Computed values

When Sn$_{2}$HfF$_{8}$ (C2/m) (biaxial ε$_{∥}$ = +1.5%, (001) plane) is calculated with evGW0@r2SCAN, the theoretical band gap is 6.83 eV.
When Fe$_{7}$Sn (I4/mmm) is calculated with HSE03, the density of states within about 0.2 eV of the Fermi level is 0.423 states/eV per atom, the spin polarisation near the Fermi level is -44.23 % and the largest spin moment on one atom is 2.940 μB.
When SrGe$_{2}$I$_{6}$ (C2/m) (biaxial ε$_{∥}$ = -1%, (001) plane) is calculated with HSE06, the theoretical smallest direct gap is 3.117 eV.
We ran LDA on Ti$_{4}$VIn$_{3}$ (I4/mmm) (under uniaxial strain of +2% in the [100] direction) and found that its density of states within about 0.2 eV of the Fermi level is 0.654 states/eV per atom.
We ran rev-vdW-DF2 on V$_{2}$MoSe$_{6}$ (P$\bar{6}$m2) and found that its volume is 20.8 Å³/atom.
We ran r2SCAN on CoPt$_{5}$Cu$_{4}$ (P4/mmm) and found that its volume is 13.5 Å³/atom.
When C$_{6}$H$_{14}$Se$_{5}$ (C2) (at a pressure of 3 GPa) is calculated with HSE06+D3, the density is 2.955 g/cm³, the mean distance to the nearest neighbour is 1.258 Å and the mean distance from the Se site to its first shell of neighbours is 1.472 Å.
We ran N12 on V$_{5}$Pb (Cmmm) and found that its density of states within about 0.2 eV of the Fermi level is 0.977 states/eV per atom.
When Bi$_{2}$TeO$_{6}$ (Cmce) is calculated with r2SCAN, the lattice constant a is 5.383 Å, the lattice constant b is 16.64 Å, the lattice constant c is 5.387 Å, the density is 8.829 g/cm³, the mean distance to the nearest neighbour is 2.058 Å and the shortest distance from O to its first shell of neighbours is 1.870 Å.
We ran PET-MAD-S 1.6 (machine-learned potential) on SrPbCu2As2 (P-3m1) and found that its elastic constant C44 is 26.90 GPa, its Poisson's ratio (Hill average) is 0.279, its longitudinal speed of sound in a polycrystal is 3.745 km/s, its transverse speed of sound in a polycrystal is 2.074 km/s and its elastic Debye temperature is 246.3 K.
When TiMo$_{2}$TaO$_{8}$ (P$\bar{6}$m2) is calculated with HSE06, the magnetic moment is 0.07 μB/atom.
When RhAl$_{3}$ (P6$_{3}$/mmc) is calculated with r2SCAN, the reflectance at 589 nm is 44.03 %, the refractive index at 589 nm is 3.812, the extinction coefficient at 589 nm is 2.022 and the extinction coefficient at 193 nm is 2.844.
We ran PET-OMat-S (machine-learned potential) on ordered Mo0.5W0.5Ir2Al (P4/mmm, #123) and found that its shear modulus (Hill average) is 155.0 GPa, its Young's modulus (Hill average) is 389.4 GPa, its elastic constant C11 is 441.1 GPa, its elastic constant C12 is 185.7 GPa, its elastic constant C13 is 188.9 GPa and its elastic constant C33 is 389.0 GPa.
We ran BEEF-vdW on C$_{4}$H$_{5}$AsO$_{4}$S (P$\bar{1}$) (remark: doubtful: it includes the strain energy of another functional's geometry) and found that its formation energy is -0.39 eV/atom.
When PbHg$_{2}$S$_{2}$Se (Cmc2$_{1}$) is calculated with PBEsol, the hole mass (harmonic mean over directions) is 1.271 m_e.
We ran SevenNet-0 (machine-learned potential) on CrPt$_{2}$ (Immm) (remark: not the ground state; doubtful: it relaxed to a cell whose proportions differ from the given one's by over 8%) and found that its bulk modulus is 230 GPa.
We ran PBEsol on TaWCo$_{3}$Cu (R3m) and found that its density of states within about 0.2 eV of the Fermi level is 1.346 states/eV per atom, its spin polarisation near the Fermi level is 3.45 % and its largest spin moment on one atom is 0.139 μB.
When Al$_{2}$Se$_{3}$S$_{2}$ (Cm) (constrained to the Ga$_{2}$Se$_{3}$S$_{2}$ lattice) is calculated with HSE06, the mean distance to the nearest neighbour is 2.336 Å and the mean distance from the Al site to its 4 nearest neighbours is 2.348 Å.
We ran PBEsol on Mg$_{2}$ZrCu$_{4}$Ge (P4/mmm) and found that its bulk modulus is 99 GPa.
We ran PBEsol on Fe$_{6}$Si (R$\bar{3}$m) (ISPIN = 1) and found that its density of states within about 0.2 eV of the Fermi level is 2.691 states/eV per atom and its energy relative to the ferromagnetic start is 338.4 meV per Fe atom.
When ZrIrCo$_{4}$ (F$\bar{4}$3m) is calculated with OFR2, the theoretical band gap is 0.00 eV.
When MgCrF5 (C2/c) (on the lattice of MnCrF5) is calculated with vdW-DF-C09, the magnetic moment is 0.43 μB/atom.
We ran PET-MAD-S 1.6 (machine-learned potential) on Li$_{2}$Ge$_{2}$S$_{3}$ (C2/m) and found that its lowest optical phonon at the zone centre (negative if imaginary) is -110.0 cm⁻¹.
We ran PET-OMat-S (machine-learned potential) on Sc$_{6}$Bi$_{2}$SbSe$_{3}$ (C2/m) and found that its formation energy is -1.14 eV/atom.